Q: What does PBEsol give for the Sr$_{4}$Ca$_{3}$Zn$_{2}$ (010) surface (C2/m, #12) (8.5 Å film)?
A: The surface energy is 0.50 J/m².

Q: What does PBEsol give for Hf$_\text{Ti}$ in B11 TiAg (1 in 16)?
A: The substitution energy is 0.08 eV.

Task: estimate the HSE06 result for V$_\text{As}$ (q = 0) (site 2 of 3) in Al$_{6}$PAs$_{3}$Sb$_{2}$ (Pm, #6) (24-atom cell) (remark: doubtful: a missing or small moment may come from starting with too little spin, or none).
Answer: calculated gap between filled and empty levels 0.000 eV, net spin moment of the cell 0.000 μB and largest spin moment on one atom 0.000 μB

Q: What does PBEsol give for the TaNb$_{6}$Ru$_{7}$ (100) surface (C2/m, #12) (9.2 Å film)?
A: The calculated band gap is 0.00 eV.

Q: What does r2SCAN+rVV10 give for an atomically thin sheet of MgPSe$_{3}$ (R$\bar{3}$, #148) (3 layers)?
A: The ionization potential is 6.26 eV.

Task: estimate the HSE06 result for AcCuTeO$_{6}$ (P312, #149).
Answer: calculated band gap 2.60 eV

Q: What does HSE12s give for TiV$_{7}$O$_{16}$ (P1, #1)?
A: The mean electron mass is 1.20 electron masses.

Q: What does HSE06 give for Sb$_\text{Ga}$ in V$_{2}$GaC (P6$_{3}$/mmc, #194) (1 in 8) (remark: doubtful: it includes the strain energy of another functional's geometry)?
A: The substitution energy is 0.96 eV.